Simulation summary

crystal & symmetry & method & real relative permittivity (n² − k²) at 633 nm & imaginary permittivity ε″ at 633 nm \\
\hline
Zr₂SnSb₃ & P4̄m2 & r2SCAN & 14 & 22 \\
Sr₂Mg₃Zn & R3̄m & r2SCAN & -13 & 6.8 \\